First-principles data

formula & system & theory & result \\
\hline
gas-phase reaction GaMe2(acac) → GaMe2 + acac & acac: acetylacetonato & PBE0-D3(BJ) & initial-state Ga-O bond length for the ligand that is lost 1.956 Å; sum of Wiberg-Mayer bond orders to the leaving ligand 0.96; q$_{Bader}$(LG), reactant (LG = leaving group) -0.71 e; electronic dissociation energy with fragments kept at their geometries in the reactant 522 kJ mol⁻¹ \\
the gas-phase reaction GaMe2(OiPr) → GaMe2 + OiPr & - & PBE0-D3(BJ) & initial-state Ga-O bond length for the ligand that is lost 1.792 Å; sum of Wiberg-Mayer bond orders to the leaving ligand 0.85; relaxed bond force constant k$_{relaxed}$ for the bond that dissociates 340 N/m; q$_{Bader}$(LG), reactant (LG = leaving group) -0.67 e; electronic dissociation energy with fragments kept at their geometries in the reactant 408 kJ mol⁻¹ \\